Crystal  Space group  System  Theory  EA [eV]
half-Heusler TiNiSn  F-43m  (110) surface, 8.3 Å film  DFT-PBEsol  4.3
cubic BaCl₂  Fm3̄m  (111) face, 12.8 Å thick layer  DFT-PBE  1.8